DFT results

When Vac$_\text{Ga}$-N$_\text{As}$ in GaAs (charge -1, spin 1, about Cs symmetry, nucleus: As with 4 Ga at 2.45 to 2.47 Å, 4.06 Å from the atom with the most spin, mean of 2 alike) is calculated with PBEsol on HSE06 geometries, the quadrupole coupling constant e²qQ/h of ⁷⁵As is 6.92 MHz and the spin density integrated over the atom's Voronoi cell is 0.040 electrons.
We ran PBEsol on HSE06 geometries on As on N's site in wurtzite AlN in P63mc (charge +2, spin 1, about Cs symmetry, nucleus: As with 4 Al at 2.31 to 2.49 Å, part of the defect and with the most spin) and found that its quadrupole coupling constant e²qQ/h of ⁷⁵As is -254 MHz and its spin density integrated over the atom's Voronoi cell is 0.841 electrons.
When an As$_\text{N}$ center in beta-Si$_3$N$_4$ (charge -3, spin 1/2, on the N site with 3 Si at a mean 1.74 Å, about C1 symmetry, nucleus: As with 2 Si at 2.28 to 2.33 Å, part of the defect and with the most spin) is calculated with PBEsol on HSE06 geometries (remark: this charge is never the stable one), the quadrupole coupling constant e²qQ/h of ⁷⁵As is -86.0 MHz and the spin density integrated over the atom's Voronoi cell is 0.221 electrons.
We ran PBEsol on HSE06 geometries on As$_\text{Si}$-Al$_\text{Si}$ in quartz (SiO$_2$) in P3$_2$21, No. 154 (charge -1, spin 1/2, about C1 symmetry, nucleus: As with 4 O at 1.69 to 1.85 Å, part of the defect and with the most spin) (remark: this charge is never the stable one) and found that its quadrupole coupling constant e²qQ/h of ⁷⁵As is -102 MHz and its spin density integrated over the atom's Voronoi cell is 0.378 electrons.
We ran HSE on N$_\text{C}$-As$_\text{Si}$ in 4H-SiC in P6$_3$mc, No. 186 (4H polytype, charge +1, spin 1/2, on the hexagonal site of C and the quasi-cubic site of Si, about Cs symmetry, nucleus: As with 3 C at 1.92 Å, part of the defect and with the most spin) and found that its quadrupole coupling constant e²qQ/h of ⁷⁵As is -24.9 MHz, its nuclear quadrupole coupling asymmetry η is 0.30, its spin density integrated over the atom's Voronoi cell is 0.388 electrons, its s-orbital spin population in the atom's PAW sphere is 0.081 electrons, its PAW-sphere p spin population of the atom is 0.217 electrons and its d-orbital spin population in the atom's PAW sphere is -0.002 electrons.